AlB<sub>2</sub>N<sub>2</sub>P (I-4m2), 5 GPa; PBEsol (remark: without LO-TO splitting); highest optical phonon frequency at Γ 955 1/cm